Computed values

* ScAlN2, (11-20) film, about 8 Å thick ({110} on the underlying cubic axes): DFT-PBE E_vac − E_CBM 2.95 eV
* wurtzite InSb [P63mc], (11-20) surface, 4.6 Å film: DFT-PBEsol mean nearest-neighbour (NN) spacing 2.776 Å, geometric slab thickness excluding atomic radii 2.921 Å, shortest interatomic contact 2.776 Å
* rhombohedral ZnHgSTe(11-20) surface [R3m, No. 160], film 4.3 angstroms in thickness: DFT-PBE surface formation energy 0.13 J m⁻²
* trigonal BaSr2Ti2SnO9 [P3m1, No. 156]: DFT-PBE V/N 13.0 Å^3/atom